| Formula | Symmetry | Theory | Electronic density of states near the Fermi level (within about 0.4 eV) [states/eV per atom] |
|---|---|---|---|
| SrMg7Al5 | Cm | vdW-DF-C09 | 0.392 |